Compound	Space group	Case	Functional	Remark	Result	experiment
tetragonal RbKNa2S2	P4mm, no. 99	-	r²SCAN	-	highest zone-centre vibration of the computed cell 238.4 cm⁻¹	-
MoTa2VC2	Pm	-	GGA-PBEsol	-	resistivity at 300 K 20.1 μΩ cm	-
trigonal Sn3Ge8Si	P3m1, no. 156	sheared by +6.75% between the [11-20] and [0001] axes	MS-PBEl	-	calculated band gap 0.00 eV	-
delta-HfN	-	(111) in-plane biaxial strain of +1%	GGA-PBEsol	-	resistivity from phonons at 300 K (in the basal plane) 11.65 μΩ cm; resistivity from phonons at 300 K (along c) 11.73 μΩ cm; electron-phonon coupling constant λ 0.730; electrons' mean free path at 300 K 5.824 nm	unstrained HfN (Fm-3m): resistivity = 32 μΩ cm (300 K); unstrained HfN (cubic, Fm-3m): resistivity = 33 μΩ cm (298 K)
tetragonal Mn2Fe4AlIn5	I4/mmm, no. 139	-	HSE12	doubtful: it relaxed to a cell whose proportions differ from the given one's by over 8%	net moment 1.71 μB per atom	-
monoclinic Ca6Si2SO	C2/m, no. 12	-	HISS	-	calculated band gap 1.33 eV	-
Mo2GeSi3	P4/mmm	-	HSE	without LO-TO splitting	top optical phonon 444 cm⁻¹	-
rhombohedral BaHfF6	R-3m, no. 166	-	GGA-PBEsol	doubtful: two programs disagree under PBEsol	lowest optical phonon at the zone centre (negative if imaginary) -44.44 cm⁻¹	-
orthorhombic Mg4S2SeTe	Amm2, no. 38	-	GGA-PBEsol	-	static permittivity 7.4	-
rhombohedral ordered Cd0.5Zn0.5Se	R3m, no. 160	+2% biaxial strain parallel to (0001), zero out-of-plane strain	vdW-DF2	-	energy relative to the unstrained cell 7.193 meV/atom; mean in-plane stress, positive in tension 1.987 GPa	-
orthorhombic Mo4IrPt3	Amm2, no. 38	-	OFR2	-	density of states within about 0.2 eV of the Fermi level 0.584 states/eV per atom	-
tetragonal FeNiSi2	P4/mmm, no. 123	-	GGA-PBEsol	-	energy of formation -0.46 eV per atom	-
tetragonal MgB2GeN4	I-42m, no. 121	+1.2% strain applied along the [100] axis	DFT-LDA	-	calculated smallest direct gap 3.209 eV	-
hexagonal Sc3Pd2Al3Si	P-62m, no. 189	-	TM	-	volume 17.3 Å³ per atom	-
rhombohedral MgCd2ZnO4	R3m, no. 160	-	DFT-LDA	doubtful: it includes the strain energy of another functional's geometry	energy of formation -1.59 eV per atom	-
orthorhombic TaPt2	Cmcm, no. 63	sheared by +3% between the [001] and [100] axes	HSE	without LO-TO splitting	top optical phonon 185 cm⁻¹	-